Q: What does r²SCAN + SOC give for Cu2FeAl [P4/mmm]?
A: The orbital contribution to the Fe magnetic moment with spins oriented along the c axis is 0.041 Bohr magnetons, the orbital contribution to the Al magnetic moment with spins oriented along the c axis is -0.005 Bohr magnetons, the Fe orbital magnetic moment (spin quantization axis along a) is 0.045 Bohr magnetons and the Al orbital magnetic moment (spin quantization axis along a) is -0.001 Bohr magnetons.

Task: estimate the r²SCAN + SOC result for FeCo5 [P-3m1].
Answer: orbital contribution to the Fe magnetic moment with spins oriented along the c axis 0.052 Bohr magnetons and Fe orbital magnetic moment (spin quantization axis along a) 0.052 Bohr magnetons

Q: What does r²SCAN + SOC give for FePt6Zn [P4/mmm]?
A: The orbital contribution to the Fe magnetic moment with spins oriented along the c axis is 0.054 Bohr magnetons and the Fe orbital magnetic moment (spin quantization axis along a) is 0.050 Bohr magnetons.

Task: estimate the r²SCAN + SOC result for tetragonal Zr4CoZn [No. 124].
Answer: orbital contribution to the Co magnetic moment with spins oriented along the c axis 0.017 Bohr magnetons

Q: What does r²SCAN + SOC give for tetragonal FeIr4CuGa2 [No. 123]?
A: The orbital contribution to the Fe magnetic moment with spins oriented along the c axis is 0.087 Bohr magnetons, the orbital contribution to the Ir magnetic moment with spins oriented along the c axis is 0.034 Bohr magnetons, the Fe orbital magnetic moment (spin quantization axis along a) is 0.067 Bohr magnetons and the Ir orbital magnetic moment (spin quantization axis along a) is 0.043 Bohr magnetons.

Q: What does r²SCAN + SOC give for rhombohedral Mn4FeCo10Ge5 [No. 166]?
A: The orbital contribution to the Fe magnetic moment with spins oriented along the c axis is 0.045 Bohr magnetons and the Fe orbital magnetic moment (spin quantization axis along a) is 0.044 Bohr magnetons.

Task: estimate the r²SCAN + SOC result for hexagonal Mn3Al10 [No. 194].
Answer: orbital contribution to the Mn magnetic moment with spins oriented along the c axis 0.018 Bohr magnetons and Mn orbital magnetic moment (spin quantization axis along a) 0.018 Bohr magnetons

Task: estimate the r²SCAN + SOC result for hexagonal MnPt5 [No. 189].
Answer: orbital contribution to the Mn magnetic moment with spins oriented along the c axis 0.040 Bohr magnetons and Mn orbital magnetic moment (spin quantization axis along a) 0.037 Bohr magnetons

Task: estimate the r²SCAN + SOC result for cubic CrRuRhGe [No. 216].
Answer: Cr orbital moment for magnetization along [1 −1 1] 0.011 Bohr magnetons, Ru orbital moment for magnetization along [1 −1 1] 0.007 Bohr magnetons and Cr orbital moment for magnetization along [110] 0.012 Bohr magnetons

Task: estimate the r²SCAN + SOC result for tetragonal NiRhPdPt [No. 119].
Answer: Pd orbital magnetic moment (spin quantization axis along a) 0.018 Bohr magnetons and Pt orbital magnetic moment (spin quantization axis along a) 0.126 Bohr magnetons

Q: What does r²SCAN + SOC give for monoclinic CrHI4 [No. 15]?
A: The μ_orb of Cr (spins ∥ [0.82 0 1]) is 0.070 Bohr magnetons.

Task: estimate the r²SCAN + SOC result for monoclinic KGdP4O12 [No. 15].
Answer: μ_orb of Gd (spins ∥ [1 0 0.10]) 0.014 Bohr magnetons and μ_orb of Gd (spins ∥ [0.32 0 1]) 0.013 Bohr magnetons

Task: estimate the r²SCAN + SOC result for Ni2Rh [Cmcm].
Answer: Rh orbital magnetic moment (spin quantization axis along a) 0.068 Bohr magnetons and orbital moment μL of Rh for b-axis magnetisation 0.066 Bohr magnetons

Task: estimate the r²SCAN + SOC result for tetragonal FePd3Al4 [No. 123].
Answer: orbital contribution to the Fe magnetic moment with spins oriented along the c axis 0.032 Bohr magnetons and Fe orbital magnetic moment (spin quantization axis along a) 0.040 Bohr magnetons

Task: estimate the r²SCAN + SOC result for tetragonal Cr2Ni9Zn [No. 123].
Answer: orbital contribution to the Cr magnetic moment with spins oriented along the c axis 0.003 Bohr magnetons and Cr orbital magnetic moment (spin quantization axis along a) 0.004 Bohr magnetons

Task: estimate the r²SCAN + SOC result for hexagonal CrTa3S6 [No. 182].
Answer: orbital contribution to the Cr magnetic moment with spins oriented along the c axis 0.004 Bohr magnetons and Cr orbital magnetic moment (spin quantization axis along a) 0.014 Bohr magnetons